DFT results

KNa7O4 (Imm2) / LDA / effective mass of electrons: 0.29 m_0
MgAlGaSnAs4 (I-4, No. 82) / mTASK / effective mass of electrons: 0.15 m_0